First-principles data

normal-density amorphous SiO₂ generated by bond switching, reaction Si-O + HCl → Si-Cl + H-O of one molecule with one Si-O bond, for one 1.64 Å Si–O bond chosen for its low-energy transition state, attacked Si coordinated by 4 O, leaving O by 2 Si, Si–O–Si angle 113° / r²SCAN+rVV10 (remark: the glass is a bond-switching model; rough, as the saddle's unstable mode wasn't resolved) / zero-point energy (ZPE) contribution to the transition state energy, referenced to the isolated molecule and the empty glass 0.06 eV